DFT results

Y2Ag3SnS6 [C2/m]
functional: r2SCAN meta-GGA
partial DOS of Ag 4d states at EF per eV and Ag atom: 0.054
partial DOS of Y 4d states at EF per eV and Y atom: 0.098
partial DOS of Sn 5s states at EF per eV and Sn atom: 0.53
partial DOS of Sn 5p states at EF per eV and Sn atom: 0.031
partial DOS of S 3p states at EF per eV and S atom: 0.16

Ti5WRu6 [Immm]
functional: r2SCAN meta-GGA
partial DOS of Ti 3d states at EF per eV and Ti atom: 0.43
partial DOS of W 5d states at EF per eV and W atom: 1.02
partial DOS of Ru 4d states at EF per eV and Ru atom: 0.24

orthorhombic LaMgPdZn2 [Imm2]
functional: r2SCAN meta-GGA
partial DOS of La 5d states at EF per eV and La atom: 1.14
partial DOS of La 4f states at EF per eV and La atom: 0.13
partial DOS of Pd 4d states at EF per eV and Pd atom: 0.15
partial DOS of Zn 3d states at EF per eV and Zn atom: 0.008

orthorhombic Cr3NiB3 [Cmcm]
functional: r2SCAN meta-GGA
partial DOS of Cr 3d states at EF per eV and Cr atom: 0.80
partial DOS of Ni 3d states at EF per eV and Ni atom: 0.28
partial DOS of B 2p states at EF per eV and B atom: 0.093

orthorhombic Y2Ni5Si4 [Fmmm]
functional: r2SCAN meta-GGA
partial DOS of Y 4d states at EF per eV and Y atom: 0.74
partial DOS of Ni 3d states at EF per eV and Ni atom: 0.67
partial DOS of Si 3p states at EF per eV and Si atom: 0.34

simple cubic barium bismuth oxide
functional: r2SCAN meta-GGA
partial DOS of Ba 5d states at EF per eV and Ba atom: 0.002
partial DOS of Bi 6s states at EF per eV and Bi atom: 0.21
partial DOS of Bi 6p states at EF per eV and Bi atom: 0.056
partial DOS of O 2p states at EF per eV and O atom: 0.16

orthorhombic Y4Pt3Si [Pmm2]
functional: r2SCAN meta-GGA
partial DOS of Y 4d states at EF per eV and Y atom: 0.72
partial DOS of Pt 5d states at EF per eV and Pt atom: 0.13
partial DOS of Si 3p states at EF per eV and Si atom: 0.48

orthorhombic Ru5Ir3 [Cmmm]
functional: r2SCAN meta-GGA
partial DOS of Ru 4d states at EF per eV and Ru atom: 0.93
partial DOS of Ir 5d states at EF per eV and Ir atom: 0.60

tetragonal EuPdSi3 [I4mm]
functional: r2SCAN meta-GGA
partial DOS of Eu 5d states at EF per eV and Eu atom: 0.24
partial DOS of Eu 4f states at EF per eV and Eu atom: 0.79
partial DOS of Pd 4d states at EF per eV and Pd atom: 0.15
partial DOS of Si 3p states at EF per eV and Si atom: 0.26

Cr2P [Pnma]
functional: r2SCAN meta-GGA
partial DOS of Cr 3d states at EF per eV and Cr atom: 0.82
partial DOS of P 3p states at EF per eV and P atom: 0.17

monoclinic HfVSe4 [C2/m]
functional: r²SCAN+rVV10
partial DOS of Hf 5d states at EF per eV and Hf atom: 0.064
partial DOS of V 3d states at EF per eV and V atom: 0.54
partial DOS of Se 4p states at EF per eV and Se atom: 0.22

cubic Rh2NiSi [Fm-3m]
functional: r2SCAN meta-GGA
partial DOS of Rh 4d states at EF per eV and Rh atom: 0.48
partial DOS of Ni 3d states at EF per eV and Ni atom: 1.06
partial DOS of Si 3p states at EF per eV and Si atom: 0.095

rhombohedral Zr2Au2Zn15 [R-3m]
functional: r2SCAN meta-GGA
partial DOS of Zr 4d states at EF per eV and Zr atom: 1.01
partial DOS of Au 5d states at EF per eV and Au atom: 0.054
partial DOS of Zn 3d states at EF per eV and Zn atom: 0.006

tetragonal TiNb4Tc5 [P4/mmm]
functional: r2SCAN meta-GGA
partial DOS of Ti 3d states at EF per eV and Ti atom: 0.21
partial DOS of Nb 4d states at EF per eV and Nb atom: 0.18
partial DOS of Tc 4d states at EF per eV and Tc atom: 0.24

tetragonal MoPd3Pt4 [I4/mmm]
functional: r2SCAN meta-GGA
partial DOS of Mo 4d states at EF per eV and Mo atom: 1.55
partial DOS of Pd 4d states at EF per eV and Pd atom: 0.75
partial DOS of Pt 5d states at EF per eV and Pt atom: 0.61

orthorhombic Y2GaAlGe [Pmmn]
functional: r2SCAN meta-GGA
partial DOS of Y 4d states at EF per eV and Y atom: 0.50
partial DOS of Ga 4s states at EF per eV and Ga atom: 0.025
partial DOS of Ga 4p states at EF per eV and Ga atom: 0.23
partial DOS of Al 3p states at EF per eV and Al atom: 0.16
partial DOS of Ge 4s states at EF per eV and Ge atom: 0.008
partial DOS of Ge 4p states at EF per eV and Ge atom: 0.21

rhombohedral Sc2NiCu3 [R-3m]
functional: r2SCAN meta-GGA
partial DOS of Sc 3d states at EF per eV and Sc atom: 0.92
partial DOS of Ni 3d states at EF per eV and Ni atom: 0.43
partial DOS of Cu 3d states at EF per eV and Cu atom: 0.15

ZrRu5Al4 [P4/mmm]
functional: r2SCAN meta-GGA
partial DOS of Zr 4d states at EF per eV and Zr atom: 0.28
partial DOS of Ru 4d states at EF per eV and Ru atom: 1.13
partial DOS of Al 3p states at EF per eV and Al atom: 0.23

La3Au2Zn [Cmmm]
functional: r2SCAN meta-GGA
partial DOS of La 5d states at EF per eV and La atom: 0.93
partial DOS of La 4f states at EF per eV and La atom: 0.13
partial DOS of Au 5d states at EF per eV and Au atom: 0.081
partial DOS of Zn 3d states at EF per eV and Zn atom: 0.013

monoclinic Ag3ThBr2Cl6 [C2/m]
functional: r²SCAN+rVV10
partial DOS of Ag 4d states at EF per eV and Ag atom: 0.80
partial DOS of Th 6d states at EF per eV and Th atom: 0.068
partial DOS of Th 5f states at EF per eV and Th atom: 0.045
partial DOS of Br 4p states at EF per eV and Br atom: 1.26
partial DOS of Cl 3p states at EF per eV and Cl atom: 0.21

cubic CeMgNi4 [F-43m]
functional: r2SCAN meta-GGA
partial DOS of Ce 5d states at EF per eV and Ce atom: 0.13
partial DOS of Ce 4f states at EF per eV and Ce atom: 0.29
partial DOS of Ni 3d states at EF per eV and Ni atom: 0.27

tetragonal V5W2Mo [I4/mmm]
functional: r2SCAN meta-GGA
partial DOS of V 3d states at EF per eV and V atom: 1.11
partial DOS of W 5d states at EF per eV and W atom: 0.65
partial DOS of Mo 4d states at EF per eV and Mo atom: 0.50

Sc2ZrNi4Ge4 [Immm]
functional: r2SCAN meta-GGA
partial DOS of Sc 3d states at EF per eV and Sc atom: 0.52
partial DOS of Zr 4d states at EF per eV and Zr atom: 0.97
partial DOS of Ni 3d states at EF per eV and Ni atom: 0.69
partial DOS of Ge 4s states at EF per eV and Ge atom: 0.014
partial DOS of Ge 4p states at EF per eV and Ge atom: 0.28

La2Pt4Ga3 [Cmce]
functional: r2SCAN meta-GGA
partial DOS of La 5d states at EF per eV and La atom: 0.63
partial DOS of La 4f states at EF per eV and La atom: 0.079
partial DOS of Pt 5d states at EF per eV and Pt atom: 0.29
partial DOS of Ga 4s states at EF per eV and Ga atom: 0.062
partial DOS of Ga 4p states at EF per eV and Ga atom: 0.42